DFT results

At the GGA-PBEsol level, a Ga_Si center in hexagonal Co3Si in P63/mmc (1 in 6) shows a density of electronic states g(E) within roughly 0.4 eV on either side of the Fermi level of 1.364 states/eV per atom, a spin polarization near the Fermi level of -42.70 %, a total spin moment per cell of 17.09 μB and a largest on-site spin moment of 1.049 μB.

At the PET-OMAD-S (machine-learned potential) level, trigonal Y3AsS2 in P-3m1 shows a lowest ω_opt(Γ) (< 0 if imaginary) of 107.2 cm⁻¹.